Calculated properties

DFT (PBEsol) predicts that W impurity at the (21-31) twin boundary of hcp Ru (areal solute density 1/0.93 nm⁻²) (remark: the same calculation in r2SCAN missed its lab check) has a segregation energy at the preferred site with respect to the substitutional position in bulk Ru (negative = exothermic) of -0.27 eV.